[DFT-r2SCAN] wurtzite AlN with Sc on 50% of the cation sites, (0001) film at 0% biaxial strain, one quasi-random Al24Sc24N48 cell, single domain (remark: not checked against measurements): d33,f (clamped film, out-of-plane) = 27.74 pm/V
[CCSD(T)//PBE0-D3(BJ)] gas-phase reaction CHCCHCCF2 → CHCCHCCF + F (remark: not checked against measurements): enthalpy of reaction at 298 K = 453.9 kJ mol⁻¹
[harmonic transition-state theory on rev-vdW-DF2] the reaction Me-amd* + HCOOH* → HMe-amd* + HCOO* on Ru(10-15), HMe-amd: N,N'-dimethylacetamidine, Me-amd: N,N'-dimethylacetamidinate (remark: this method missed its lab check on barriers): log10(kf/s⁻¹) at 200 °C, per site at unit coverages = 6.6, log10(kf/s⁻¹) at 300 °C, per site at unit coverages = 7.7, log10(kf/s⁻¹) at 400 °C, per site at unit coverages = 8.5, lg(k_rev/s⁻¹) at 300 °C, site-normalised, unit coverages = 1.7
[HSE06 on r2SCAN geometries] a-InGaZnO (In:Ga:Zn = 1:3:6), In atom (bonded to 5 O; 3.45 Å from the defect) at an O vacancy holding one H (charge +1; as H on metal; the missing O was bonded to 1 In, 1 Ga and 1 Zn; nearest metals Ga at 2.0 Å, Zn at 2.3 Å, In at 2.7 Å, Zn at 3.3 Å and Zn at 3.5 Å) (remark: such values missed their lab check, which had only other elements; a learned potential made the glass; includes a lasting rearrangement of the glass): QCC C_Q for In-115 = 244 MHz
[rev-vdW-DF2 with HSE06 band edges] magnesium oxide (MgO), interstitial chromium atom, using elemental reference phases for the atomic chemical potentials (remark: a lower state may be missing; not checked against measurements): formation energy (EF = Eg/2) = 9.11 eV, energetically most favorable charge state, Fermi level halfway between VBM and CBM = 2 e
[CCSD(T)//ωB97X-D3(BJ)] gaseous BaO, name: barium monoxide (remark: not checked against measurements): vertical IE = 6.93 eV, adiabatic ionisation potential (AIP) = 6.69 eV, VEA = 0.36 eV, EA_ad = 0.42 eV, vertical electron detachment energy of the anion = 0.40 eV
[PBE0-D3(BJ)//ωB97X-D3(BJ)] gas-phase electron-impact dissociative ionization MoO2Cl(OH) + e⁻ → OH⁺ + MoO2Cl + 2e⁻ (remark: not checked against measurements): thermochemical onset at 0 K = 17.47 eV
[HSE06 on r2SCAN+rVV10 geometries] P21/c HfO2, lattice-matched to the polar phase's (101) plane under -3% biaxial strain, in its own preferred orientation by energy (remark: not checked against measurements; the monoclinic phase is strongly distorted): shift of the highest occupied level from its position in the polar Pca2_1 film, using anion alignment = -0.06 eV, ΔEC relative to the polar Pca21 film (aligned at the anions) = 0.04 eV
[optB88-vdW//rev-vdW-DF2] HCl adsorbed on Ni-terminated δ-Ni2Si(100) (axes b < a < c) (remark: the same calculation in rev-vdW-DF2 missed its lab check on binding energies; some starts fell apart, so it may be short-lived): harmonic Gibbs free energy of adsorption at 10 Pa and 200 °C = 0.51 eV, harmonic Gibbs free energy of adsorption at 10 Pa and 300 °C = 0.70 eV, harmonic Gibbs free energy of adsorption at 10 Pa and 400 °C = 0.89 eV
[DFT-r2SCAN] tetragonal (P42/nmc) HfO2 co-doped with Gd on 12.5% and Ti on 6.25% of the cation sites, with compensating vacancies on 3.12% of the O sites, stress-free, Hf26Gd4Ti2O62 SQS supercell, one configuration (remark: not checked against measurements; the tetragonal cell is distorted, and is tetragonal only on average; nearer to cubic than to tetragonal): orientationally averaged ε∞ = 4.72
[r2SCAN+rVV10 on rev-vdW-DF2 geometries] bare Cu2O(111), ordered monolayer of the alcohol C18H38O (R-OH → RO* + H*, R = octadecyl, H* on a surface anion) (remark: this kind of calculation missed its lab check; a non-stoichiometric surface may be more stable; at one density or more, not every molecule is bonded to the surface; at one density or more, protons moved, so the layer isn't quite the equation's product; at one density or more, includes a rearrangement of the surface): optimal packing density in terms of energy per molecule, comparing 3.23 and 4.84 = 3.23 molecules/nm²
[rev-vdW-DF2] the reaction CH2CHCH2* + O* → CH2CCH2* + OH* on Ir(211) (remark: a much lower path may exist): breaking C-H bond distance at the TS = 1.35 Å, H-O bond length in the transition state (forming bond) = 1.27 Å, modulus of the imaginary harmonic frequency of the transition structure on a rigid slab = 1451 cm-1, net adsorbate charge at the transition state from Bader analysis = -0.79 e, ZPE difference between transition state and initial state = -0.16 eV
[DFT-PBEsol] α-Al2O3(0001) (hydroxylated, bridging OH: 15.3 nm⁻²), band of the O-H stretch of OH bonded to Hf (one mode per cell) at the reacting site after the step O-HfCl3* + H2O → O-HfCl2(OH)* + HCl (earlier: HfCl4 binds at O-H and loses Cl as HCl), supercell cross-section 1.4 nm² (remark: such values missed their lab check in r2SCAN+rVV10; the product may have lower forms): ν̃_harm = 3753 cm-1
[ωB97M-V//ωB97X-D3(BJ)] gaseous Fe(CO)3⁻, doublet, anion of: tricarbonyliron (remark: a ground state's spin is unsure): ΔEel(doublet → quartet) = 0.38 eV
[PBE0-D3(BJ)//ωB97X-D3(BJ)] gas-phase dissociative ionization e⁻ + SiF2(SMe) → SiF2⁺ + SMe + 2 e⁻ (remark: not checked against measurements): thermochemical onset at 0 K = 12.41 eV
[ωB97X-D3(BJ)] gaseous MnI⁻, sextet, anion of: manganese monoiodide: distance between the manganese and iodine atoms = 2.879 Å